Relaxed structures from a DFT study of interstitial O at the threading edge (a-type) dislocation in GaN (P63mc)

They can include metastable forms and reference structures, such as a clean host or a free molecule. Learned potentials proposed many of the starting structures, and made any amorphous part.

The defect in the dipole's cell (Ga340N340O), relaxed in r2SCAN:
681
Lattice="27.1054 0 -0.0001 1.511 27.6512 -0.0001 0 0 10.3674" pbc="T T T"
Ga 19.521 1.546 0.001
Ga 22.859 1.601 0.004
Ga 26.249 1.76 0.004
Ga 2.557 1.942 0.003
Ga 4.12 4.739 0.002
Ga 7.867 4.753 0
Ga 24.161 9.856 0.004
Ga 27.19 10.05 0.005
Ga 3.01 10.376 -0.001
Ga 22.575 12.573 0.002
Ga 25.583 12.773 0.008
Ga 1.441 13.058 0.006
Ga 4.45 13.264 0.003
Ga 7.512 13.283 -0.001
Ga 24.011 15.48 0.016
Ga 26.981 15.77 0.015
Ga 2.895 15.973 0.011
Ga 9.043 16.012 0
Ga 5.967 16.054 0.005
Ga 22.41 18.169 0.005
Ga 25.341 18.477 0.043
Ga 1.278 18.684 0.021
Ga 4.381 18.796 0.01
Ga 7.505 18.815 0.003
Ga 23.213 21.133 0.037
Ga 26.528 21.347 0.029
Ga 2.67 21.495 0.013
Ga 9.112 21.545 -0.001
Ga 5.896 21.562 0.005
Ga 21.036 23.694 0.013
Ga 24.564 23.921 0.023
Ga 27.962 24.11 0.012
Ga 4.204 24.251 0.006
Ga 7.506 24.291 0.001
Ga 19.348 26.481 0.002
Ga 22.72 26.489 0.011
Ga 26.147 26.672 0.011
Ga 2.448 26.851 0.007
Ga 5.837 27.001 0.002
N 19.566 18.096 1.805
N 18.572 21.138 1.846
N 17.976 9.813 1.938
N 21.075 9.782 1.942
N 14.903 9.946 1.939
N 24.166 9.866 1.947
N 11.876 10.139 1.94
N 27.205 10.061 1.948
N 3.032 10.378 1.928
N 8.94 10.415 1.922
N 5.985 10.649 1.902
N 19.523 12.563 1.925
N 22.569 12.593 1.937
N 16.497 12.695 1.925
N 25.574 12.789 1.947
N 13.504 12.91 1.934
N 1.432 13.07 1.944
N 10.529 13.132 1.934
N 4.434 13.293 1.934
N 7.523 13.312 1.93
N 21.036 15.304 1.915
N 18.038 15.419 1.897
N 24.01 15.499 1.947
N 15.074 15.68 1.924
N 12.08 15.877 1.933
N 2.884 15.991 1.949
N 9.052 16.029 1.938
N 5.966 16.068 1.943
N 22.472 18.221 1.947
N 16.678 18.439 1.912
N 13.67 18.62 1.929
N 7.505 18.822 1.947
N 10.612 18.758 1.94
N 15.458 21.306 1.922
N 12.293 21.454 1.941
N 19.522 1.522 1.966
N 16.196 1.578 1.965
N 22.856 1.57 1.97
N 12.82 1.742 1.963
N 26.252 1.731 1.969
N 2.561 1.917 1.97
N 9.421 1.927 1.966
N 5.994 2.093 1.974
N 17.883 4.272 1.959
N 21.163 4.261 1.96
N 24.47 4.336 1.963
N 14.589 4.364 1.959
N 0.729 4.5 1.966
N 11.244 4.531 1.962
N 4.167 4.712 1.974
N 7.818 4.727 1.972
N 19.523 7.007 1.951
N 22.731 7.033 1.954
N 16.323 7.069 1.95
N 25.951 7.149 1.957
N 13.121 7.205 1.951
N 2.089 7.365 1.955
N 9.892 7.409 1.95
N 5.209 7.797 1.952
N 6.778 7.806 1.952
N 26.972 15.788 1.955
N 25.369 18.5 1.972
N 1.287 18.697 1.96
N 4.383 18.803 1.953
N 23.41 21.141 1.995
N 26.592 21.351 1.969
N 2.689 21.49 1.962
N 9.104 21.543 1.95
N 5.9 21.557 1.956
N 21.034 23.617 1.989
N 17.501 23.873 1.96
N 24.578 23.896 1.985
N 14.12 24.067 1.952
N 27.97 24.09 1.972
N 4.205 24.232 1.966
N 10.799 24.218 1.957
N 7.505 24.277 1.961
N 19.353 26.445 1.974
N 22.716 26.447 1.982
N 15.939 26.63 1.963
N 26.149 26.64 1.974
N 2.449 26.823 1.97
N 12.549 26.818 1.961
N 5.833 26.976 1.969
N 9.177 26.975 1.966
Ga 21.034 17.113 2.529
Ga 18.045 17.243 2.535
Ga 19.834 19.887 2.476
Ga 17.853 0.658 2.594
Ga 21.192 0.661 2.598
Ga 14.474 0.819 2.591
Ga 24.588 0.827 2.598
Ga 0.891 1.009 2.598
Ga 11.084 1.005 2.591
Ga 4.309 1.179 2.593
Ga 7.679 1.178 2.591
Ga 16.22 3.429 2.59
Ga 19.52 3.372 2.592
Ga 22.829 3.419 2.594
Ga 12.883 3.583 2.59
Ga 26.185 3.569 2.595
Ga 2.482 3.757 2.599
Ga 9.499 3.769 2.595
Ga 5.995 3.971 2.598
Ga 17.909 6.117 2.589
Ga 21.133 6.104 2.591
Ga 14.687 6.21 2.588
Ga 24.371 6.178 2.593
Ga 0.526 6.337 2.593
Ga 11.449 6.372 2.588
Ga 3.815 6.535 2.594
Ga 8.174 6.553 2.592
Ga 19.518 8.846 2.589
Ga 16.4 8.911 2.588
Ga 22.647 8.87 2.594
Ga 13.321 9.049 2.589
Ga 25.753 8.985 2.598
Ga 1.696 9.191 2.6
Ga 10.289 9.242 2.593
Ga 4.608 9.553 2.592
Ga 7.375 9.568 2.589
Ga 17.976 11.646 2.582
Ga 21.054 11.611 2.587
Ga 24.127 11.697 2.597
Ga 14.939 11.79 2.582
Ga 27.145 11.903 2.598
Ga 11.942 11.991 2.586
Ga 3.004 12.198 2.597
Ga 8.97 12.236 2.59
Ga 5.985 12.405 2.593
Ga 19.504 14.381 2.572
Ga 22.571 14.408 2.594
Ga 16.488 14.53 2.568
Ga 25.573 14.622 2.602
Ga 13.516 14.759 2.579
Ga 1.436 14.899 2.602
Ga 10.523 14.964 2.587
Ga 4.445 15.096 2.599
Ga 7.503 15.116 2.594
Ga 23.993 17.321 2.605
Ga 15.114 17.527 2.572
Ga 26.941 17.62 2.617
Ga 12.103 17.715 2.583
Ga 2.865 17.813 2.604
Ga 5.951 17.888 2.597
Ga 9.046 17.853 2.591
Ga 16.941 20.268 2.571
Ga 25.093 20.319 2.602
Ga 1.133 20.521 2.602
Ga 13.83 20.454 2.572
Ga 4.315 20.63 2.596
Ga 10.676 20.588 2.583
Ga 7.501 20.651 2.591
Ga 19.147 22.883 2.569
Ga 22.93 22.937 2.625
Ga 15.741 23.119 2.575
Ga 26.339 23.165 2.609
Ga 2.574 23.319 2.599
Ga 12.42 23.283 2.581
Ga 5.868 23.39 2.593
Ga 9.139 23.376 2.588
Ga 21.03 25.517 2.608
Ga 17.598 25.705 2.588
Ga 24.481 25.733 2.601
Ga 14.2 25.898 2.586
Ga 27.895 25.921 2.6
Ga 4.173 26.071 2.596
Ga 7.506 26.119 2.591
Ga 10.833 26.058 2.588
Ga 22.064 20.013 2.739
O 19.391 19.619 4.283
N 17.913 6.12 4.543
N 21.127 6.109 4.545
N 14.711 6.208 4.541
N 24.346 6.182 4.546
N 0.444 6.329 4.543
N 11.532 6.359 4.538
N 3.557 6.494 4.523
N 8.435 6.51 4.52
N 19.516 8.839 4.534
N 16.402 8.898 4.532
N 22.642 8.864 4.537
N 13.335 9.03 4.531
N 25.737 8.973 4.539
N 1.657 9.17 4.535
N 10.329 9.217 4.53
N 4.535 9.538 4.504
N 7.449 9.553 4.502
N 17.966 11.625 4.521
N 21.056 11.597 4.527
N 24.135 11.681 4.535
N 14.923 11.762 4.523
N 27.153 11.885 4.539
N 11.934 11.968 4.529
N 3 12.191 4.528
N 8.973 12.229 4.522
N 5.985 12.368 4.513
N 19.495 14.35 4.504
N 22.585 14.386 4.525
N 16.455 14.486 4.505
N 25.589 14.603 4.54
N 13.498 14.734 4.523
N 1.445 14.887 4.541
N 10.511 14.95 4.527
N 4.452 15.078 4.533
N 7.494 15.098 4.528
N 21.04 17.054 4.456
N 17.985 17.159 4.464
N 23.998 17.303 4.538
N 15.099 17.504 4.514
N 12.091 17.699 4.528
N 2.866 17.801 4.546
N 9.036 17.841 4.534
N 5.948 17.88 4.54
N 16.906 20.282 4.523
N 13.812 20.451 4.53
N 10.666 20.587 4.539
N 7.496 20.653 4.545
N 19.172 22.881 4.539
N 15.741 23.146 4.545
N 12.417 23.301 4.547
N 9.136 23.391 4.55
N 17.851 0.674 4.561
N 21.194 0.682 4.565
N 14.474 0.844 4.554
N 24.59 0.862 4.561
N 0.89 1.04 4.562
N 11.083 1.034 4.555
N 4.314 1.214 4.564
N 7.674 1.211 4.561
N 16.221 3.442 4.552
N 19.52 3.386 4.554
N 22.827 3.438 4.555
N 12.891 3.598 4.551
N 26.177 3.591 4.556
N 2.469 3.773 4.563
N 9.512 3.782 4.559
N 5.995 4.032 4.574
N 26.937 17.608 4.559
N 25.093 20.317 4.554
N 1.136 20.521 4.557
N 4.314 20.632 4.551
N 22.936 22.964 4.59
N 26.336 23.185 4.577
N 2.573 23.338 4.562
N 5.866 23.406 4.555
N 21.036 25.516 4.584
N 17.602 25.726 4.556
N 24.486 25.773 4.566
N 14.197 25.93 4.551
N 27.896 25.954 4.564
N 4.176 26.101 4.561
N 7.504 26.142 4.556
N 10.827 26.086 4.554
N 22.076 19.964 4.982
Ga 4.882 7.715 5.088
Ga 7.108 7.728 5.086
Ga 19.55 17.983 5.108
Ga 16.684 18.425 5.128
Ga 18.667 21.089 5.147
Ga 19.521 1.541 5.185
Ga 16.195 1.598 5.181
Ga 22.857 1.597 5.187
Ga 12.822 1.764 5.181
Ga 26.251 1.762 5.188
Ga 2.557 1.944 5.186
Ga 9.426 1.949 5.182
Ga 5.995 2.128 5.181
Ga 17.883 4.284 5.18
Ga 21.16 4.275 5.182
Ga 14.596 4.376 5.177
Ga 24.462 4.353 5.182
Ga 0.709 4.515 5.18
Ga 11.264 4.54 5.175
Ga 4.121 4.74 5.186
Ga 7.866 4.754 5.184
Ga 19.521 7.01 5.179
Ga 22.717 7.036 5.181
Ga 16.334 7.067 5.177
Ga 25.906 7.149 5.181
Ga 13.166 7.2 5.175
Ga 1.942 7.356 5.182
Ga 10.042 7.396 5.177
Ga 17.972 9.801 5.177
Ga 21.072 9.774 5.181
Ga 14.904 9.93 5.176
Ga 24.161 9.856 5.187
Ga 27.19 10.049 5.188
Ga 11.892 10.123 5.178
Ga 3.01 10.375 5.183
Ga 8.966 10.411 5.177
Ga 5.988 10.572 5.169
Ga 19.515 12.542 5.172
Ga 22.574 12.575 5.185
Ga 16.48 12.668 5.17
Ga 25.585 12.77 5.19
Ga 13.493 12.888 5.172
Ga 1.442 13.057 5.19
Ga 10.522 13.118 5.178
Ga 4.45 13.263 5.186
Ga 7.511 13.283 5.183
Ga 21.028 15.276 5.159
Ga 18.007 15.372 5.156
Ga 24.022 15.478 5.194
Ga 15.061 15.656 5.161
Ga 26.984 15.767 5.198
Ga 12.068 15.858 5.175
Ga 2.897 15.971 5.194
Ga 9.04 16.011 5.183
Ga 5.967 16.053 5.188
Ga 22.427 18.106 5.236
Ga 25.351 18.488 5.211
Ga 13.667 18.606 5.17
Ga 1.288 18.685 5.203
Ga 10.606 18.746 5.181
Ga 4.384 18.796 5.193
Ga 7.502 18.815 5.187
Ga 15.448 21.311 5.173
Ga 26.599 21.351 5.203
Ga 2.693 21.498 5.195
Ga 9.101 21.547 5.183
Ga 12.287 21.456 5.176
Ga 5.9 21.563 5.188
Ga 21.054 23.586 5.222
Ga 17.507 23.88 5.169
Ga 24.584 23.946 5.206
Ga 14.12 24.092 5.177
Ga 27.974 24.12 5.198
Ga 10.796 24.237 5.18
Ga 4.208 24.255 5.19
Ga 7.505 24.294 5.185
Ga 19.356 26.46 5.184
Ga 22.714 26.471 5.19
Ga 15.94 26.654 5.181
Ga 26.152 26.679 5.194
Ga 12.548 26.846 5.181
Ga 2.451 26.855 5.191
Ga 5.838 27.004 5.186
Ga 9.173 27 5.182
Ga 23.48 21.195 5.265
N 21.134 20.572 6.059
N 19.574 18.02 7.015
N 16.195 1.579 7.148
N 12.82 1.742 7.146
N 9.421 1.927 7.15
N 17.883 4.272 7.142
N 21.163 4.262 7.144
N 24.471 4.337 7.147
N 14.589 4.364 7.142
N 0.73 4.501 7.149
N 11.244 4.531 7.145
N 19.523 7.006 7.135
N 22.731 7.032 7.138
N 16.323 7.067 7.134
N 25.952 7.148 7.14
N 13.12 7.205 7.135
N 2.09 7.365 7.139
N 9.892 7.409 7.134
N 5.21 7.797 7.136
N 6.779 7.806 7.135
N 17.975 9.81 7.122
N 21.075 9.779 7.125
N 14.902 9.944 7.123
N 24.167 9.862 7.13
N 11.876 10.139 7.124
N 27.207 10.058 7.131
N 3.033 10.377 7.111
N 8.941 10.415 7.106
N 5.986 10.649 7.085
N 19.522 12.554 7.108
N 22.572 12.584 7.119
N 16.495 12.69 7.111
N 25.578 12.781 7.13
N 13.504 12.909 7.118
N 1.433 13.068 7.128
N 10.529 13.132 7.117
N 4.435 13.292 7.117
N 7.524 13.312 7.114
N 21.036 15.282 7.085
N 18.033 15.402 7.089
N 24.023 15.482 7.129
N 15.075 15.677 7.107
N 26.975 15.784 7.139
N 12.08 15.876 7.117
N 2.886 15.989 7.132
N 9.053 16.029 7.122
N 5.968 16.067 7.127
N 22.481 18.098 7.146
N 16.683 18.432 7.079
N 13.67 18.621 7.114
N 1.296 18.698 7.144
N 4.387 18.803 7.137
N 7.507 18.822 7.131
N 10.613 18.758 7.124
N 18.549 21.137 7.092
N 15.45 21.307 7.128
N 2.711 21.494 7.147
N 9.105 21.543 7.136
N 12.291 21.454 7.13
N 5.907 21.558 7.141
N 17.508 23.872 7.138
N 14.122 24.068 7.138
N 10.799 24.218 7.141
N 7.507 24.278 7.145
N 15.94 26.629 7.146
N 12.55 26.818 7.145
N 9.178 26.975 7.15
N 19.522 1.524 7.15
N 22.858 1.573 7.153
N 26.254 1.735 7.152
N 2.562 1.919 7.154
N 5.995 2.094 7.158
N 4.167 4.712 7.157
N 7.818 4.727 7.155
N 25.373 18.505 7.155
N 23.638 21.23 7.207
N 26.653 21.357 7.157
N 21.046 23.628 7.194
N 24.591 23.925 7.17
N 27.979 24.097 7.157
N 4.209 24.235 7.15
N 19.353 26.448 7.156
N 22.72 26.456 7.162
N 26.154 26.649 7.158
N 2.452 26.826 7.154
N 5.834 26.978 7.153
Ga 19.855 19.834 7.413
Ga 22.329 19.951 7.607
Ga 18.023 17.221 7.723
Ga 15.117 17.527 7.748
Ga 16.935 20.255 7.744
Ga 17.852 0.661 7.775
Ga 21.193 0.666 7.779
Ga 14.474 0.819 7.774
Ga 24.591 0.833 7.783
Ga 0.892 1.011 7.782
Ga 11.084 1.005 7.775
Ga 4.31 1.18 7.777
Ga 7.68 1.178 7.775
Ga 16.219 3.429 7.773
Ga 19.52 3.373 7.776
Ga 22.829 3.421 7.777
Ga 12.883 3.583 7.773
Ga 26.186 3.571 7.779
Ga 2.483 3.758 7.783
Ga 9.499 3.769 7.779
Ga 5.995 3.972 7.782
Ga 17.908 6.116 7.773
Ga 21.133 6.104 7.775
Ga 14.686 6.209 7.772
Ga 24.371 6.178 7.777
Ga 0.526 6.337 7.777
Ga 11.449 6.372 7.772
Ga 3.816 6.535 7.778
Ga 8.174 6.553 7.776
Ga 19.518 8.845 7.773
Ga 16.4 8.909 7.772
Ga 22.647 8.869 7.778
Ga 13.32 9.048 7.773
Ga 25.754 8.983 7.782
Ga 1.697 9.19 7.784
Ga 10.289 9.242 7.777
Ga 4.609 9.553 7.776
Ga 7.376 9.568 7.773
Ga 17.975 11.641 7.766
Ga 21.055 11.607 7.772
Ga 24.129 11.692 7.781
Ga 14.937 11.787 7.767
Ga 27.149 11.899 7.783
Ga 11.941 11.991 7.769
Ga 3.005 12.197 7.78
Ga 8.97 12.236 7.773
Ga 5.986 12.404 7.777
Ga 19.506 14.368 7.754
Ga 22.575 14.397 7.773
Ga 16.483 14.522 7.757
Ga 25.582 14.61 7.787
Ga 13.516 14.759 7.761
Ga 1.439 14.897 7.786
Ga 10.524 14.964 7.77
Ga 4.447 15.095 7.783
Ga 7.504 15.116 7.778
Ga 21.04 17.056 7.769
Ga 24.03 17.289 7.81
Ga 26.951 17.618 7.793
Ga 12.104 17.714 7.766
Ga 2.87 17.81 7.788
Ga 5.954 17.888 7.781
Ga 9.047 17.853 7.775
Ga 25.191 20.323 7.845
Ga 1.167 20.523 7.794
Ga 13.827 20.453 7.764
Ga 4.327 20.63 7.783
Ga 10.677 20.588 7.77
Ga 7.504 20.651 7.776
Ga 19.159 22.901 7.754
Ga 22.951 22.947 7.811
Ga 15.747 23.121 7.759
Ga 26.345 23.17 7.785
Ga 2.579 23.322 7.782
Ga 12.421 23.283 7.766
Ga 5.87 23.391 7.778
Ga 9.14 23.377 7.772
Ga 21.035 25.532 7.777
Ga 17.6 25.706 7.769
Ga 24.486 25.748 7.789
Ga 14.201 25.898 7.771
Ga 27.898 25.925 7.785
Ga 4.174 26.073 7.78
Ga 7.507 26.119 7.776
Ga 10.833 26.058 7.772
N 20.242 19.875 9.471
N 18.067 17.24 9.647
N 21.829 19.909 9.561
N 17.848 0.687 9.744
N 21.198 0.692 9.748
N 14.473 0.845 9.738
N 24.588 0.857 9.746
N 0.889 1.037 9.746
N 11.085 1.03 9.739
N 4.313 1.212 9.748
N 7.675 1.209 9.745
N 16.22 3.446 9.735
N 19.52 3.39 9.737
N 22.828 3.44 9.739
N 12.89 3.599 9.735
N 26.177 3.59 9.74
N 2.469 3.772 9.747
N 9.512 3.781 9.743
N 17.913 6.122 9.727
N 21.127 6.111 9.729
N 14.711 6.21 9.725
N 24.346 6.183 9.73
N 0.444 6.328 9.727
N 11.533 6.36 9.722
N 3.557 6.494 9.707
N 8.435 6.51 9.704
N 19.516 8.841 9.718
N 16.403 8.901 9.716
N 22.642 8.865 9.721
N 13.338 9.034 9.715
N 25.737 8.973 9.722
N 1.657 9.171 9.719
N 10.33 9.219 9.713
N 4.535 9.539 9.688
N 7.45 9.553 9.685
N 17.968 11.63 9.705
N 21.056 11.598 9.711
N 24.136 11.68 9.719
N 14.933 11.774 9.709
N 27.152 11.887 9.723
N 11.937 11.971 9.713
N 3 12.193 9.712
N 8.975 12.23 9.706
N 5.986 12.369 9.697
N 19.503 14.354 9.686
N 22.586 14.381 9.706
N 16.485 14.519 9.694
N 25.583 14.608 9.727
N 13.508 14.739 9.706
N 1.442 14.889 9.725
N 10.516 14.952 9.711
N 4.451 15.08 9.717
N 7.496 15.099 9.712
N 21.054 17.029 9.68
N 23.986 17.309 9.739
N 15.134 17.511 9.696
N 26.927 17.612 9.736
N 12.108 17.702 9.712
N 2.86 17.804 9.731
N 9.043 17.843 9.719
N 5.948 17.882 9.724
N 17.099 20.24 9.692
N 13.882 20.447 9.72
N 28.197 20.521 9.75
N 4.302 20.633 9.738
N 10.69 20.587 9.725
N 7.5 20.653 9.73
N 19.203 22.935 9.726
N 15.772 23.13 9.727
N 2.565 23.335 9.746
N 12.43 23.295 9.73
N 5.865 23.404 9.739
N 9.14 23.389 9.734
N 17.603 25.732 9.739
N 14.204 25.92 9.736
N 27.891 25.947 9.749
N 4.174 26.098 9.745
N 7.505 26.139 9.74
N 10.83 26.081 9.738
N 5.995 4.031 9.758
N 24.962 20.306 9.792
N 22.877 22.96 9.784
N 26.315 23.176 9.754
N 21.036 25.571 9.757
N 24.476 25.76 9.757
Ga 4.882 7.715 10.272
Ga 7.108 7.728 10.27
Ga 18.046 15.419 10.336
Ga 15.071 15.66 10.348
Ga 19.633 18.113 10.264
Ga 16.718 18.412 10.343
Ga 18.824 21.099 10.28
Ga 15.552 21.288 10.347
Ga 16.192 1.604 10.366
Ga 12.822 1.764 10.365
Ga 9.427 1.948 10.366
Ga 5.995 2.126 10.365
Ga 17.883 4.286 10.364
Ga 21.161 4.277 10.366
Ga 14.595 4.379 10.361
Ga 24.463 4.355 10.366
Ga 0.709 4.514 10.364
Ga 11.264 4.541 10.359
Ga 19.521 7.011 10.363
Ga 22.717 7.037 10.365
Ga 16.334 7.07 10.36
Ga 25.907 7.149 10.366
Ga 13.167 7.203 10.358
Ga 1.942 7.356 10.366
Ga 10.042 7.397 10.361
Ga 17.972 9.805 10.361
Ga 21.071 9.775 10.365
Ga 14.908 9.937 10.36
Ga 11.893 10.125 10.362
Ga 8.967 10.412 10.361
Ga 5.988 10.573 10.352
Ga 19.516 12.547 10.357
Ga 16.491 12.687 10.353
Ga 13.497 12.891 10.357
Ga 10.524 13.12 10.362
Ga 21.033 15.266 10.364
Ga 12.074 15.859 10.36
Ga 13.69 18.602 10.356
Ga 10.617 18.745 10.365
Ga 12.324 21.45 10.36
Ga 17.519 23.887 10.363
Ga 14.135 24.078 10.36
Ga 10.803 24.231 10.364
Ga 15.941 26.655 10.365
Ga 12.551 26.84 10.365
Ga 9.175 26.997 10.366
